Computed values

Crystal	Case	Method	Remark	Result
Ga vacancy near the interface of Al2O3 on GaN(0001)	6.1 Å into the GaN from interface 1, the Ga face, (0001), of GaN against Al2O3, at a site bonded to 4 N	r²SCAN	one site in one model; one charge is only metastable; the defect moves or rebonds away from this site; a broken-symmetry spin state; the same calculation in HSE06 missed its lab check	E(+2/+1) − EV, with EV of GaN -0.04 eV
missing N atom near the interface of a SiO2 film on GaN(1-100)	1.8 Å into the GaN from interface 2, at a site bonded to 4 Ga	r²SCAN	one site in one model; one charge is only metastable; not converged with the cell's size; the same calculation in HSE06 missed its lab check	E(-1/-2) − EV, with EV of GaN 4.07 eV